TaNbCo4 (P-6m2), +1.6% biaxial strain in the (0001) plane
functional: PBE
average volume per atom: 12.9 Å³ per atom